Simulation summary

When a neutral vacancy on the titanium sublattice (site 1 of 2) in monoclinic Ta3Ti3Ge4 (C2, No. 5) (relative to the pure elements, supercell of 30 atoms) is calculated with GGA-PBEsol, the ΔE_f is 3.12 eV.
We ran HSE on a neutral zinc-on-cadmium antisite defect (site 2 of 3) in monoclinic Zn2Cd3MgO6 (Pm, No. 6) (relative to the pure elements, supercell of 24 atoms) (remark: doubtful: it includes the strain energy of another functional's geometry) and found that its ΔE_f is -1.12 eV.
When a neutral vacancy on the platinum sublattice (next to 4 Ag and 8 Pt) in tetragonal AgPt6Hf (P4/mmm, No. 123) (relative to the pure elements, supercell of 32 atoms) is calculated with optPBE-vdW (remark: doubtful: it includes the strain energy of another functional's geometry), the ΔE_f is 1.22 eV.
When a neutral vacancy on the yttrium sublattice in monoclinic CuY2Mg2 (C2/c, No. 15) (relative to the pure elements, supercell of 30 atoms) is calculated with SG4 (remark: doubtful: it includes the strain energy of another functional's geometry), the ΔE_f is 1.96 eV.
When a neutral vacancy on the phosphorus sublattice (site 2 of 3) in monoclinic Y8P4Se3 (C2/m, No. 12) (relative to the pure elements, supercell of 30 atoms) is calculated with MACE-MPA-0 (machine-learned potential), the ΔE_f is 3.96 eV.
We ran LDA on a neutral vacancy on the magnesium sublattice in hexagonal Al3CoMg2 (P63/mmc, No. 194) (relative to the pure elements, supercell of 36 atoms) (remark: doubtful: it includes the strain energy of another functional's geometry) and found that its ΔE_f is 1.85 eV.
We ran r²SCAN+rVV10 on a neutral In vacancy in La3RhPt2In3 (P31m) (27-atom cell, from the pure elements) and found that its ΔE_f is 2.13 eV.
We ran MS-B86bl on a neutral Se interstitial in Pd3Se2 (R32) (45-atom cell, Pd-rich) (remark: doubtful: it includes the strain energy of another functional's geometry) and found that its ΔE_f is 2.53 eV.
When a neutral vacancy on the gallium sublattice in tetragonal GaTa5Si2 (I4/mcm, No. 140) (relative to the pure elements, supercell of 32 atoms) is calculated with r²SCAN, the ΔE_f is 4.43 eV.
We ran PET-OMat-S (machine-learned potential) on a neutral vacancy on the gallium sublattice (site 3 of 4) in tetragonal Ga7As2Sb5 (I-4m2, No. 119) (relative to the pure elements, supercell of 28 atoms) and found that its ΔE_f is 2.34 eV.
We ran PET-MAD-S 1.6 (machine-learned potential) on a neutral vacancy on the phosphorus sublattice in tetragonal Ir5ZrP (P4/mmm, No. 123) (relative to the pure elements, supercell of 28 atoms) and found that its ΔE_f is 4.49 eV.
When a neutral Rh vacancy in YZnRhGe2 (I-4m2) (25-atom cell, from the pure elements) is calculated with HSE (remark: doubtful: it includes the strain energy of another functional's geometry), the ΔE_f is 1.84 eV.
When a neutral vacancy on the mercury sublattice in rhombohedral HgCdSeTe (R3m, No. 160) (relative to the pure elements, supercell of 28 atoms) is calculated with PET-MAD-S 1.6 (machine-learned potential), the ΔE_f is 1.85 eV.
When a neutral vacancy on the copper sublattice (next to 11 Cu and 1 P) in tetragonal Cu8P (I4/mmm, No. 139) (P-rich case, periodic cell with 27 atoms) is calculated with HSE (remark: doubtful: it includes the strain energy of another functional's geometry), the ΔE_f is 0.96 eV.
We ran HSE on a neutral vacancy on the gallium sublattice (8-fold site) in tetragonal Ga3AgPt4Ca2 (P-4m2, No. 115) (relative to the pure elements, supercell of 30 atoms) (remark: doubtful: it includes the strain energy of another functional's geometry) and found that its ΔE_f is 1.55 eV.
When a neutral iodine interstitial in tetragonal TlLi2I3 (P-4m2, No. 115) (relative to the pure elements, supercell of 48 atoms) is calculated with rev-vdW-DF2 (remark: doubtful: it includes the strain energy of another functional's geometry), the ΔE_f is 0.61 eV.